Simulation summary

rev-vdW-DF2 predicts that the band of the bend of OH bonded to Si (mixed with the rock of CH3 bonded to N; antisymmetric N-C stretch of CH3 bonded to N; the higher in wavenumber of 2 such; one mode per cell) at the reacting site before the step O-Hf(C5H5)(NMe2)2* → O-HfH(C5H5)(NMe2)* + MeN=CH2 (earlier: HfCp(NMe2)3 binds at O-H and loses NMe2 as HNMe2) on (101) surface of α-cristobalite SiO2 with 4.9 Q³ silanols/nm² (in-plane cell area of 1.6 nm²) (remark: such values missed their lab check in r2SCAN+rVV10) has a harmonic frequency ω of 1177 1/cm.